Computed values

Formula	Space group	System	Method	Remark	Result
In4AsP3	P-43m	interstitial Al, an ordered alloy, in the growth that favours it most, with chemical potentials relative to the elements of -0.76 eV for Al	r²SCAN+rVV10 with HSE06 band edges	a lower state may be missing; not checked against measurements	formation energy with Fermi level at valence band top (charge +2) 1.30 eV; formation energy with Fermi level at valence band top (charge +1) 2.33 eV
clean tungsten (110) surface	-	inhibitor layer of butylsilane (bound by SiH3(nBu) → SiC4H11* + ½ H2), 1.48 nm² slab cell, inhibitor loading 0.7 molecules/nm²	r²SCAN+rVV10	-	mean length of the Si-W bonds to the surface 2.55 Å; mean Bader charge of a molecule's largest adsorbed fragment -0.59 e; change in the cell's dipole moment from the uninhibited surface (positive if its positive end points outward) 0.49 e Å
CH3OH on Ni-terminated δ-Ni2Si(100), axes b < a < c	-	-	RPBE//rev-vdW-DF2	the same calculation in rev-vdW-DF2 missed its lab check	adsorption energy (negative if bound) -0.33 eV; formation energy (against CH4(g), H2O(g) and H2(g)) 0.96 eV
amorphous In-Ga-Zn oxide (In:Ga:Zn = 3:1:2)	-	O atom (bonded to 2 Ga and 2 Zn; 3.07 Å from the defect) at interstitial H (charge -1; as H on metal; nearest metals Zn at 1.7 Å, Zn at 1.7 Å, In at 3.0 Å, In at 3.2 Å and Ga at 3.3 Å)	r2SCAN	such values missed their lab check; a learned potential made the glass; the structure isn't a minimum in HSE06; usually not the lowest form at this charge; includes a lasting rearrangement of the glass; the sign means little, as η is near 1	quadrupole coupling C_Q of ¹⁷O -2.13 MHz; field-gradient asymmetry η 0.96
the second intermediate in the aqueous cleavage of the Si-O bond of SiF3-OSi(CH3)3 (a cluster model of a silylated oxide or low-k film) by water	-	3 further explicit waters, in pure water, associative path; at this point: adduct	B3LYP-D4/C-PCM	-	Si-O distance (bond to the leaving group) 1.653 Å
β-Si3N4 (0001) with surface densities of 6.0 nm⁻² for NH2 and 6.0 nm⁻² for NH	-	surface N atom (bonded to 2 H and Si, and to Zr of the adsorbate; donating an H bond to N; level with the adsorbate-free surface's top heavy atom) beside intact adsorbed ZrCl4, coverage 0.67 × 10¹⁴ cm⁻²	r²SCAN ΔSCF on r²SCAN+rVV10 geometries	its lab check passed, but had no case like this	core-level N 1s binding energy (from the vacuum level of the adsorbate-free surface, calibrated to one measured line) 402.63 eV; core-level N 1s binding-energy shift (relative to the substrate's own line) 2.21 eV; initial-state part of the N 1s shift (relative to the substrate's own line) 1.70 eV; final-state (screening) part of the N 1s shift (relative to the substrate's own line) 0.51 eV
Al	Fm-3m	H migration by the interstitial mechanism, no tunneling, under 1 bar of H2, as if the solution stayed dilute and no compound formed	PBEsol + harmonic transition-state theory on rescaled r²SCAN geometries and vibrations	the same calculation in r2SCAN missed its lab check on activation energies	log10 of the permeability in atoms/(m s) (100 °C) 8.0; log10 of the permeability in atoms/(m s) (400 °C) 13.1; log10 of the permeability in atoms/(m s) (800 °C) 15.5
gaseous (allyl)(cyclopentadienyl)palladium (PdCp(allyl))	-	C atom (bonded to 2 H, C and Pd; one of 2 alike), isolated molecule	r²SCAN on r²SCAN+rVV10 geometries	-	Bader charge of C (ground state) -0.07 e; Bader charge of C (with the core hole, counting its charge) -1.15 e